Computed values

PbGaF$_5$ (space group C2/c) was studied in AM05, where its orientationally averaged effective hole mass (harmonic average) equals 2.309 m₀.
Within HSE06, rhombohedral Cs₂InBiI₆ (space group R3) (remark: doubtful) is found to have an orientationally averaged effective hole mass (harmonic average) of 0.128 m₀.